rev-vdW-DF2 gives Cs6OCl4 (R-3c) a theoretical band gap of 2.08 eV.

DFT-PBE predicts that Al7P4As3 (Cm) (remark: doubtful: it includes the strain energy of another functional's geometry) has an E_f of -0.59 eV atom⁻¹.

rev-vdW-DF2 gives WReSe2Te2 (P-6m2) an electronic DOS in a window of about ±0.2 eV centered on the Fermi energy of 0.478 states/eV per atom.

PET-OMat-S (machine-learned potential) predicts that NbRuCo (Imma) has a compression modulus of 232 GPa.